Simulation summary

* Zn2CaP2 in P-3m1, at 5 GPa: HSE06@PBE calculated minimum vertical band gap 2.069 eV